Computed values

triclinic C16H16N2O3 [P-1] was studied in r2SCAN+rVV10, where its mean Bader charge (C) equals 0.30 e, its mean Bader charge (H) equals 0.09 e, its mean Bader charge (O) equals -1.20 e and its mean Bader charge (N) equals -1.29 e.
Within r2SCAN+rVV10, monoclinic Ba2PdP2 [C2/m] is found to have a mean Bader charge (Ba) of 1.28 e, a mean Bader charge (Pd) of -0.46 e and a mean Bader charge (P) of -1.05 e.
Mn2O3F [C2] was studied in r2SCAN+U, where its mean Bader charge (Mn) equals 1.99 e, its mean Bader charge (O) equals -1.08 e and its mean Bader charge (F) equals -0.75 e.
orthorhombic ZrPt6Zn5 [Cmmm] was studied in r2SCAN, where its mean Bader charge (Zr) equals 1.89 e, its mean Bader charge (Pt) equals -0.81 e and its mean Bader charge (Zn) equals 0.60 e.
Within r2SCAN, hexagonal CaMnOS [P63mc] is found to have a mean Bader charge (Ca) of 1.56 e, a mean Bader charge (Mn) of 1.23 e, a mean Bader charge (O) of -1.44 e and a mean Bader charge (S) of -1.35 e.
monoclinic Lu3PO3 [C2/m] was studied in r2SCAN, where its mean Bader charge (Lu) equals 2.07 e, its mean Bader charge (P) equals -1.89 e and its mean Bader charge (O) equals -1.44 e.
Within r2SCAN, Pd13Si2 [P-1] is found to have a mean Bader charge (Pd) of -0.18 e and a mean Bader charge (Si) of 1.19 e.
orthorhombic SrAg5Zn7 [Imm2] was studied in r2SCAN, where its mean Bader charge (Sr) equals 1.40 e, its mean Bader charge (Ag) equals -0.38 e and its mean Bader charge (Zn) equals 0.07 e.
orthorhombic SrRhSb2 [Cmcm] was studied in r2SCAN+rVV10, where its mean Bader charge (Sr) equals 1.42 e, its mean Bader charge (Rh) equals -0.84 e and its mean Bader charge (Sb) equals -0.29 e.
Within r2SCAN, tetragonal YbCu2Ge2 [I4/mmm] is found to have a mean Bader charge (Yb) of 1.46 e, a mean Bader charge (Cu) of -0.14 e and a mean Bader charge (Ge) of -0.59 e.
monoclinic ZrSnO4 [C2/c] was studied in r2SCAN, where its mean Bader charge (Zr) equals 2.72 e, its mean Bader charge (Sn) equals 2.58 e and its mean Bader charge (O) equals -1.32 e.
monoclinic Tl3Mn2PuSe6 [C2/m] was studied in r2SCAN+rVV10, where its mean Bader charge (Tl) equals 0.53 e, its mean Bader charge (Mn) equals 1.19 e, its mean Bader charge (Pu) equals 1.77 e and its mean Bader charge (Se) equals -0.96 e.
monoclinic Zn8GaAl2 [C2/m] was studied in r2SCAN, where its mean Bader charge (Zn) equals -0.13 e, its mean Bader charge (Ga) equals -0.13 e and its mean Bader charge (Al) equals 0.60 e.
C16H20N10O4S2Zn [P-1] was studied in r2SCAN+rVV10, where its mean Bader charge (Zn) equals 1.40 e, its mean Bader charge (C) equals 0.53 e, its mean Bader charge (O) equals -1.26 e, its mean Bader charge (N) equals -1.15 e, its mean Bader charge (H) equals 0.32 e and its mean Bader charge (S) equals 0.13 e.
orthorhombic Ce(IO3)2F2 [Pna21] was studied in r2SCAN, where its mean Bader charge (Ce) equals 2.62 e, its mean Bader charge (I) equals 2.73 e, its mean Bader charge (O) equals -1.12 e and its mean Bader charge (F) equals -0.70 e.
Within r2SCAN, YNiAl4Ge2 [R-3m] is found to have a mean Bader charge (Y) of 1.71 e, a mean Bader charge (Ni) of -3.81 e, a mean Bader charge (Al) of 1.72 e and a mean Bader charge (Ge) of -2.38 e.
Within r2SCAN, cubic perovskite AgMgF3 [Pm-3m] is found to have a mean Bader charge (Ag) of 0.81 e, a mean Bader charge (Mg) of 1.79 e and a mean Bader charge (F) of -0.87 e.
monoclinic KAgZnCl4 [P21/m] was studied in r2SCAN+rVV10, where its mean Bader charge (K) equals 0.87 e, its mean Bader charge (Ag) equals 0.62 e, its mean Bader charge (Zn) equals 1.16 e and its mean Bader charge (Cl) equals -0.66 e.
monoclinic Mn4Sb3 [C2/m] was studied in r2SCAN, where its mean Bader charge (Mn) equals 0.61 e and its mean Bader charge (Sb) equals -0.81 e.
Within r2SCAN, orthorhombic Sr2CaPt2 [Immm] is found to have a mean Bader charge (Sr) of 1.28 e, a mean Bader charge (Ca) of 1.24 e and a mean Bader charge (Pt) of -1.90 e.
Within r2SCAN, rhombohedral CoIr3 [R-3m] is found to have a mean Bader charge (Co) of 0.42 e and a mean Bader charge (Ir) of -0.14 e.
monoclinic BaInSb [Cm] was studied in r2SCAN+rVV10, where its mean Bader charge (Ba) equals 1.25 e, its mean Bader charge (In) equals -0.05 e and its mean Bader charge (Sb) equals -1.20 e.
monoclinic Ba4Ag3Au [Pm] was studied in r2SCAN, where its mean Bader charge (Ba) equals 1.12 e, its mean Bader charge (Ag) equals -1.04 e and its mean Bader charge (Au) equals -1.34 e.
triclinic C18H20N2O4S2 [P-1] was studied in r2SCAN+rVV10, where its mean Bader charge (C) equals 0.07 e, its mean Bader charge (H) equals 0.08 e, its mean Bader charge (O) equals -1.38 e, its mean Bader charge (N) equals -1.25 e and its mean Bader charge (S) equals 2.64 e.